Simulation summary

Formula	Space group	Functional	Remark	Calculated band gap [eV]
monoclinic AuIrTe4 (gold iridium telluride)	P2/m, No. 10	r2SCAN+rVV10	-	0.00
rhombohedral Li2SrCu2Sb2 (lithium strontium copper antimonide)	R-3m, No. 166	HSE06	-	0.00
tetragonal Sr4PbSe5 (strontium lead selenide)	I4/m, No. 87	HSE06	-	2.74
tetragonal Ba2NiBiN (barium nickel bismuth nitride)	P4/mmm, No. 123	HSE06	-	0.00
tetragonal Pd5Au4Zn intermetallic	P4/mmm, No. 123	r2SCAN	-	0.00
cubic SbSe3Tl3	P213, No. 198	HSE06	-	1.51
triclinic CuEr2O14S2Te2	P-1, No. 2	HSE06	4f levels left out	4.34
PbHg2F8	I-42m	HSE06	-	1.94
BNb2S MAX phase	-	r2SCAN	-	0.00
BiI2Br	C2/m	HSE06	-	2.91
monoclinic Ag5PTe6	C2/m, No. 12	r2SCAN+rVV10	-	0.00
RbKHgO2	I4mm	HSE06	-	3.47
tetragonal CaO4S	I41/amd, No. 141	HSE06	-	8.03
Tl2PuO2F4	C2/m	HSE06	-	3.15
orthorhombic CoNi14In intermetallic	Amm2, No. 38	HSE06	-	0.00
monoclinic FO3TeY	P21/m, No. 11	r2SCAN	-	3.63